Computed values

With r²SCAN, we obtain for Ba₃BiSn₂O₉ (P3̄m1) a unscreened plasma energy of free electrons of 2.21 eV, a least unscreened plasma energy over polarisations of 1.25 eV, a lowest plasmon of 1.18 eV, an interband onset of 2.28 eV, a width of clear window above plasmon of 1.10 eV and a sunlight absorbed by an opaque piece of 79 %. Calculations on Ti₂Nb₂VB₆ (Cmmm) with r²SCAN yield a unscreened plasma energy of free electrons of 3.21 eV, a least unscreened plasma energy over polarisations of 2.55 eV, a lowest plasmon of 22.17 eV, a sunlight absorbed by an opaque piece of 44 %, a daylight through a 10 nm film of 22 % and a width of hyperbolic range of 0.00 eV. Calculations on LaPdZn3 (Cmcm) with r²SCAN yield a unscreened plasma energy of free electrons of 3.61 eV, a least unscreened plasma energy over polarisations of 2.82 eV, a lowest plasmon of 11.08 eV, a plasmonic quality −ε1/ε2 at 633 nm of 0.55, a sunlight absorbed by an opaque piece of 33 % and a daylight through a 10 nm film of 27 %. With r²SCAN, we obtain for La3Rh4Ga4 (C2/m) a unscreened plasma energy of free electrons of 2.98 eV, a least unscreened plasma energy over polarisations of 2.91 eV, a lowest plasmon of 12.64 eV, a plasmonic quality −ε1/ε2 at 633 nm of 0.15, a sunlight absorbed by an opaque piece of 41 % and a daylight through a 10 nm film of 29 %. With r²SCAN, we obtain for TaVMo₁₄ (Cmmm) a unscreened plasma energy of free electrons of 7.58 eV, a least unscreened plasma energy over polarisations of 7.36 eV, a lowest plasmon of 11.12 eV, a plasmonic quality −ε1/ε2 at 633 nm of 0.02, a sunlight absorbed by an opaque piece of 34 % and a daylight through a 10 nm film of 14 %. With r²SCAN, we obtain for Sr₃Pt₄Ga₂ (C2/m) a unscreened plasma energy of free electrons of 3.44 eV, a least unscreened plasma energy over polarisations of 2.46 eV, a lowest plasmon of 11.87 eV, a plasmonic quality −ε1/ε2 at 633 nm of 0.02, a sunlight absorbed by an opaque piece of 45 % and a daylight through a 10 nm film of 33 %. With r²SCAN, we obtain for Sc2RuCu (Fm-3m) a unscreened plasma energy of free electrons of 5.40 eV, a lowest plasmon of 12.95 eV, a plasmonic quality −ε1/ε2 at 633 nm of 0.11, a sunlight absorbed by an opaque piece of 41 %, a daylight through a 10 nm film of 33 % and a mean interband ε2 from 800 to 2500 nm of 31. Calculations on CuZn₂Al (Pmmn) with r²SCAN yield a unscreened plasma energy of free electrons of 7.37 eV, a least unscreened plasma energy over polarisations of 6.00 eV, a lowest plasmon of 14.09 eV, a plasmonic quality −ε1/ε2 at 633 nm of 0.16, a sunlight absorbed by an opaque piece of 27 % and a daylight through a 10 nm film of 8 %. Calculations on ordered Mg₀.₅Zn₀.₅Zr (Cm) with r²SCAN yield a unscreened plasma energy of free electrons of 3.18 eV, a least unscreened plasma energy over polarisations of 2.92 eV, a lowest plasmon of 14.37 eV, a plasmonic quality −ε1/ε2 at 633 nm of 0.02, a sunlight absorbed by an opaque piece of 41 % and a daylight through a 10 nm film of 21 %. With r²SCAN, we obtain for NbVC2 (R-3m) a unscreened plasma energy of free electrons of 4.79 eV, a sunlight absorbed by an opaque piece of 42 %, a daylight through a 10 nm film of 28 % and a mean interband ε2 from 800 to 2500 nm of 39. With r²SCAN, we obtain for WCoRu₂ (P4/mmm) a unscreened plasma energy of free electrons of 5.05 eV, a least unscreened plasma energy over polarisations of 4.44 eV, a lowest plasmon of 10.60 eV, a plasmonic quality −ε1/ε2 at 633 nm of 0.09, a sunlight absorbed by an opaque piece of 31 % and a daylight through a 10 nm film of 8 %. With r²SCAN, we obtain for Ca₂NiP₂ (C2/m) a unscreened plasma energy of free electrons of 2.63 eV, a least unscreened plasma energy over polarisations of 0.95 eV, a lowest plasmon of 15.51 eV, a sunlight absorbed by an opaque piece of 60 %, a daylight through a 10 nm film of 42 % and a width of hyperbolic range of 0.30 eV. With r²SCAN+rVV10, we obtain for Mg₄In₃Bi₄ (Immm) a unscreened plasma energy of free electrons of 3.44 eV, a least unscreened plasma energy over polarisations of 2.82 eV, a lowest plasmon of 12.18 eV, a sunlight absorbed by an opaque piece of 39 %, a daylight through a 10 nm film of 15 % and a width of hyperbolic range of 0.00 eV. Calculations on Sr₂Ga₃Si (P6̄m2) with r²SCAN yield a unscreened plasma energy of free electrons of 3.53 eV, a least unscreened plasma energy over polarisations of 1.58 eV, a lowest plasmon of 12.21 eV, a sunlight absorbed by an opaque piece of 56 %, a daylight through a 10 nm film of 41 % and a width of hyperbolic range of 0.00 eV. With r²SCAN, we obtain for La₂CoAuN (P4/mmm) a unscreened plasma energy of free electrons of 3.49 eV, a lowest plasmon of 10.55 eV, a plasmonic quality −ε1/ε2 at 633 nm of 0.16, a sunlight absorbed by an opaque piece of 45 %, a daylight through a 10 nm film of 34 % and a mean interband ε2 from 800 to 2500 nm of 29. With r²SCAN, we obtain for YSc₂B₆ (P6/mmm) a unscreened plasma energy of free electrons of 5.10 eV, a least unscreened plasma energy over polarisations of 4.91 eV, a lowest plasmon of 1.35 eV, a width of clear window above plasmon of 0.00 eV, a sunlight absorbed by an opaque piece of 52 % and a daylight through a 10 nm film of 40 %. Calculations on InSnSb₂ (R3̄m) with r²SCAN+rVV10 yield a unscreened plasma energy of free electrons of 7.60 eV, a lowest plasmon of 14.14 eV, a plasmonic quality −ε1/ε2 at 633 nm of 0.98, a sunlight absorbed by an opaque piece of 22 %, a daylight through a 10 nm film of 12 % and a width of hyperbolic range of 0.00 eV. Calculations on La₄Ga₂N (I4/mmm) with r²SCAN yield a unscreened plasma energy of free electrons of 2.31 eV, a least unscreened plasma energy over polarisations of 1.74 eV, a lowest plasmon of 11.17 eV, a plasmonic quality −ε1/ε2 at 633 nm of 0.03, a sunlight absorbed by an opaque piece of 47 % and a daylight through a 10 nm film of 30 %. With r²SCAN, we obtain for Mg₈Ir₂In (Cm) a unscreened plasma energy of free electrons of 4.12 eV, a least unscreened plasma energy over polarisations of 3.78 eV, a lowest plasmon of 12.56 eV, a plasmonic quality −ε1/ε2 at 633 nm of 0.47, a sunlight absorbed by an opaque piece of 31 % and a daylight through a 10 nm film of 24 %. Calculations on Sr₂Zn₃InGa₄ (P4̄m2) with r²SCAN yield a unscreened plasma energy of free electrons of 5.42 eV, a least unscreened plasma energy over polarisations of 4.44 eV, a lowest plasmon of 12.16 eV, a sunlight absorbed by an opaque piece of 39 %, a daylight through a 10 nm film of 21 % and a width of hyperbolic range of 0.00 eV. Calculations on MgZrZn₃ (Cmcm) with r²SCAN yield a unscreened plasma energy of free electrons of 3.78 eV, a least unscreened plasma energy over polarisations of 2.37 eV, a lowest plasmon of 14.17 eV, a plasmonic quality −ε1/ε2 at 633 nm of 0.16, a sunlight absorbed by an opaque piece of 38 % and a daylight through a 10 nm film of 20 %. Calculations on Zr3GeC2 (P63/mmc) with r²SCAN yield a unscreened plasma energy of free electrons of 4.52 eV, a least unscreened plasma energy over polarisations of 4.03 eV, a lowest plasmon of 19.31 eV, a sunlight absorbed by an opaque piece of 46 %, a daylight through a 10 nm film of 26 % and a width of hyperbolic range of 0.00 eV. With r²SCAN, we obtain for YMgGa₆ (P4/mmm) a unscreened plasma energy of free electrons of 7.42 eV, a least unscreened plasma energy over polarisations of 7.36 eV, a lowest plasmon of 14.02 eV, a plasmonic quality −ε1/ε2 at 633 nm of 0.98, a sunlight absorbed by an opaque piece of 20 % and a daylight through a 10 nm film of 11 %. With r²SCAN, we obtain for LaNi₃Zn₉ (C2/m) a unscreened plasma energy of free electrons of 3.98 eV, a least unscreened plasma energy over polarisations of 3.57 eV, a lowest plasmon of 12.97 eV, a plasmonic quality −ε1/ε2 at 633 nm of 0.18, a sunlight absorbed by an opaque piece of 35 % and a daylight through a 10 nm film of 22 %.